| crystal | system | functional | remark | log10 of the uptake rate on Cu(111) over that on SiO2 (150 °C) | log10 of the uptake rate on Cu(111) over that on SiO2 (250 °C) |
|---|---|---|---|---|---|
| bare Cu(111) versus amorphous SiO2 with 4.1 OH per nm² | initial uptake of (cyclopentadienyl)tris(dimethylamido)hafnium after the inhibitor (dimethylamino)trimethylsilane (100 Pa; a full layer wherever it stays), precursor at 10 Pa | transition-state theory on r2SCAN+rVV10 (no better than guessing on published processes) | this method missed its lab check on sticking probabilities; first steps on ideal surfaces, not a film's selectivity; one patch of a glass that a learned potential made; the slab has a lower form; this approach missed its lab check on selectivity; uptake on Cu(111) may be too high; uptake on SiO2 is rough | 29.4 | 25.3 |